Calculated properties

| compound | system | functional | remark | Hf 4f7/2 BE (vs. E_vac of the adsorbate-free surface, one-point calibration to experiment) [eV] |
|---|---|---|---|---|
| amorphous HfO2 with 6.7 OH per nm² | surface Hf atom (bonded to 7 O and H; 3.7 Å below the adsorbate-free surface's top heavy atom) beside intact adsorbed AlHMe2, coverage 0.84 per nm² | r²SCAN ΔSCF on r²SCAN+rVV10 geometries | its lab check passed, but had no case like this; one small patch, and a learned potential made the glass; its calibration, in a metal, may not carry over; less sure for a transition metal in a compound | 20.85 |